DFT results

Calculations on scandium manganese tin carbide (Sc2MnSnC) in P4/mmm, no. 123 with r2SCAN yield a number of 3d electrons per scandium atom in filled states of 1.9, a scandium 3d band centre (filled states only, Fermi level at zero) of -2.58 eV, a number of 3d electrons per manganese atom in filled states of 5.5, a manganese 3d band centre (filled states only, Fermi level at zero) of -3.20 eV, a number of 5s electrons per tin atom in filled states of 1.4 and a tin 5s band centre (filled states only, Fermi level at zero) of -8.08 eV.
Calculations on FeCr3(PO4)6 in P1, no. 1 with r²SCAN+U yield a number of 3d electrons per iron atom in filled states of 5.6, an iron 3d band centre (filled states only, Fermi level at zero) of -5.92 eV, a number of 3d electrons per chromium atom in filled states of 3.9, a chromium 3d band centre (filled states only, Fermi level at zero) of -3.83 eV, a number of 3p electrons per phosphorus atom in filled states of 1.0 and a phosphorus 3p band centre (filled states only, Fermi level at zero) of -5.39 eV.
With r2SCAN, we obtain for Y2Pd3Cu2 intermetallic in C2/m, no. 12 a number of 4d electrons per yttrium atom in filled states of 1.9, an yttrium 4d band centre (filled states only, Fermi level at zero) of -2.74 eV, a number of 4d electrons per palladium atom in filled states of 9.4, a palladium 4d band centre (filled states only, Fermi level at zero) of -3.24 eV, a number of 3d electrons per copper atom in filled states of 9.7 and a copper 3d band centre (filled states only, Fermi level at zero) of -2.91 eV.
Calculations on Na3Mn2US6 in C2/m with r2SCAN yield a number of 3d electrons per manganese atom in filled states of 5.3, a DOS-weighted average of E − E_VBM over occupied Mn 3d states of -2.57 eV, a number of 6d electrons per uranium atom in filled states of 2.6, a number of 5f electrons per uranium atom in filled states of 2.9, a DOS-weighted average of E − E_VBM over occupied U 5f states of -1.06 eV and a number of 3p electrons per sulfur atom in filled states of 4.9.
With r²SCAN+U, we obtain for KMo3O6(PO4)2 in P21/m, no. 11 a number of 3p electrons per potassium atom in filled states of 6.0, a DOS-weighted average of E − E_VBM over occupied K 3p states of -11.48 eV, a number of 4d electrons per molybdenum atom in filled states of 3.4, a DOS-weighted average of E − E_VBM over occupied Mo 4d states of -4.85 eV, a number of 3p electrons per phosphorus atom in filled states of 1.0 and a DOS-weighted average of E − E_VBM over occupied P 3p states of -6.31 eV.
Calculations on K2Mn(OH)6 in R-3, no. 148 with r²SCAN+U yield a number of 3p electrons per potassium atom in filled states of 6.0, a DOS-weighted average of E − E_VBM over occupied K 3p states of -10.90 eV, a number of 3d electrons per manganese atom in filled states of 4.8, a DOS-weighted average of E − E_VBM over occupied Mn 3d states of -3.15 eV, a number of 2p electrons per oxygen atom in filled states of 5.0 and a DOS-weighted average of E − E_VBM over occupied O 2p states of -2.16 eV.
With r²SCAN+rVV10, we obtain for cesium silver aluminum chloride (Cs2AgAlCl6) in P-3m1, no. 164 a number of 5p electrons per cesium atom in filled states of 6.0, a DOS-weighted average of E − E_VBM over occupied Cs 5p states of -7.11 eV, a number of 4d electrons per silver atom in filled states of 9.9, a DOS-weighted average of E − E_VBM over occupied Ag 4d states of -1.75 eV, a number of 3p electrons per aluminum atom in filled states of 1.6 and a number of 3p electrons per chlorine atom in filled states of 5.6.
With r2SCAN, we obtain for V4Ir5Ga in P4/mmm a number of 3d electrons per vanadium atom in filled states of 3.8, a vanadium 3d band centre (filled states only, Fermi level at zero) of -2.31 eV, a number of 5d electrons per iridium atom in filled states of 8.0, an iridium 5d band centre (filled states only, Fermi level at zero) of -3.53 eV, a number of 4s electrons per gallium atom in filled states of 1.0 and a gallium 4s band centre (filled states only, Fermi level at zero) of -8.23 eV.
With r²SCAN+rVV10, we obtain for K2UO2Br4 in C2/m a number of 3p electrons per potassium atom in filled states of 6.0, a DOS-weighted average of E − E_VBM over occupied K 3p states of -11.91 eV, a number of 6d electrons per uranium atom in filled states of 1.9, a DOS-weighted average of E − E_VBM over occupied U 6d states of -2.91 eV, a number of 5f electrons per uranium atom in filled states of 2.8 and a DOS-weighted average of E − E_VBM over occupied U 5f states of -1.88 eV.
Calculations on Sr2Rh2Ge in Fdd2 with r2SCAN yield a number of 4d electrons per rhodium atom in filled states of 8.7, a rhodium 4d band centre (filled states only, Fermi level at zero) of -1.93 eV, a number of 4s electrons per germanium atom in filled states of 1.5, a germanium 4s band centre (filled states only, Fermi level at zero) of -8.94 eV, a number of 4p electrons per germanium atom in filled states of 3.2 and a germanium 4p band centre (filled states only, Fermi level at zero) of -2.92 eV.
Calculations on SbO2F in Pnna with r2SCAN yield a number of 2p electrons per fluorine atom in filled states of 5.6 and a DOS-weighted average of E − E_VBM over occupied F 2p states of -4.30 eV.
Calculations on yttrium copper gallium silicide (Y2Cu4Ga3Si) in P-4m2, no. 115 with r2SCAN yield a number of 4d electrons per yttrium atom in filled states of 2.2, an yttrium 4d band centre (filled states only, Fermi level at zero) of -2.43 eV, a number of 3d electrons per copper atom in filled states of 9.7, a copper 3d band centre (filled states only, Fermi level at zero) of -3.56 eV, a number of 4s electrons per gallium atom in filled states of 1.2 and a gallium 4s band centre (filled states only, Fermi level at zero) of -6.75 eV.
Calculations on Pd4Pt3Cu intermetallic in C2/m, no. 12 with r2SCAN yield a number of 4d electrons per palladium atom in filled states of 9.2, a palladium 4d band centre (filled states only, Fermi level at zero) of -2.82 eV, a number of 5d electrons per platinum atom in filled states of 9.0, a platinum 5d band centre (filled states only, Fermi level at zero) of -3.10 eV, a number of 3d electrons per copper atom in filled states of 9.7 and a copper 3d band centre (filled states only, Fermi level at zero) of -2.12 eV.
With r²SCAN+U, we obtain for calcium manganese neptunium oxide (Ca2MnNpO6) in R-3, no. 148 a number of 2p electrons per oxygen atom in filled states of 4.9 and a DOS-weighted average of E − E_VBM over occupied O 2p states of -3.58 eV.
With r2SCAN, we obtain for barium palladium platinum germanide (Ba2Pd6PtGe) in C2/m, no. 12 a number of 4s electrons per germanium atom in filled states of 1.5, a germanium 4s band centre (filled states only, Fermi level at zero) of -9.06 eV, a number of 4p electrons per germanium atom in filled states of 2.7 and a germanium 4p band centre (filled states only, Fermi level at zero) of -3.38 eV.
Calculations on SrRhZnSn2 intermetallic in P4/nmm, no. 129 with r2SCAN yield a number of 5p electrons per tin atom in filled states of 3.2 and a tin 5p band centre (filled states only, Fermi level at zero) of -2.67 eV.
Calculations on Zr2AuIn intermetallic in Pmmm, no. 47 with r2SCAN yield a number of 4d electrons per zirconium atom in filled states of 3.1, a zirconium 4d band centre (filled states only, Fermi level at zero) of -1.94 eV, a number of 5d electrons per gold atom in filled states of 9.5, a gold 5d band centre (filled states only, Fermi level at zero) of -5.01 eV, a number of 5s electrons per indium atom in filled states of 1.1 and an indium 5s band centre (filled states only, Fermi level at zero) of -6.23 eV.
With r2SCAN, we obtain for Hf2Ta5Fe6 in R-3m a number of 5d electrons per hafnium atom in filled states of 3.2, a hafnium 5d band centre (filled states only, Fermi level at zero) of -2.19 eV, a number of 5d electrons per tantalum atom in filled states of 4.1, a tantalum 5d band centre (filled states only, Fermi level at zero) of -2.25 eV, a number of 3d electrons per iron atom in filled states of 6.7 and an iron 3d band centre (filled states only, Fermi level at zero) of -2.51 eV.
With r²SCAN+U, we obtain for Ba3Cu3Sc4O12 in I4/mcm a number of 2p electrons per oxygen atom in filled states of 5.1 and a DOS-weighted average of E − E_VBM over occupied O 2p states of -2.34 eV.
Calculations on Rb2AlBr5 in I4mm with r²SCAN+rVV10 yield a number of 4p electrons per rubidium atom in filled states of 6.0, a DOS-weighted average of E − E_VBM over occupied Rb 4p states of -9.51 eV, a number of 3p electrons per aluminum atom in filled states of 1.6, a number of 4p electrons per bromine atom in filled states of 5.5 and a DOS-weighted average of E − E_VBM over occupied Br 4p states of -1.53 eV.
Calculations on Ca3Bi5 intermetallic in I-4m2, no. 119 with r²SCAN+rVV10 yield a number of 6s electrons per bismuth atom in filled states of 1.9, a bismuth 6s band centre (filled states only, Fermi level at zero) of -10.98 eV, a number of 6p electrons per bismuth atom in filled states of 3.8 and a bismuth 6p band centre (filled states only, Fermi level at zero) of -2.64 eV.
Calculations on Hf4BiAsP2 in P-6m2 with r2SCAN yield a number of 5d electrons per hafnium atom in filled states of 3.2, a hafnium 5d band centre (filled states only, Fermi level at zero) of -3.21 eV, a number of 6s electrons per bismuth atom in filled states of 1.6, a bismuth 6s band centre (filled states only, Fermi level at zero) of -11.47 eV, a number of 6p electrons per bismuth atom in filled states of 3.6 and a bismuth 6p band centre (filled states only, Fermi level at zero) of -3.09 eV.
Calculations on Ag7Ga intermetallic in Fm-3m, no. 225 with r2SCAN yield a number of 4d electrons per silver atom in filled states of 9.9, a silver 4d band centre (filled states only, Fermi level at zero) of -4.90 eV, a number of 4s electrons per gallium atom in filled states of 1.5, a gallium 4s band centre (filled states only, Fermi level at zero) of -6.38 eV, a number of 4p electrons per gallium atom in filled states of 2.7 and a gallium 4p band centre (filled states only, Fermi level at zero) of -3.26 eV.
With r2SCAN, we obtain for Ti2Al3 intermetallic in P4/m, no. 83 a number of 3d electrons per titanium atom in filled states of 3.0, a titanium 3d band centre (filled states only, Fermi level at zero) of -1.47 eV, a number of 3p electrons per aluminum atom in filled states of 2.3 and an aluminum 3p band centre (filled states only, Fermi level at zero) of -3.31 eV.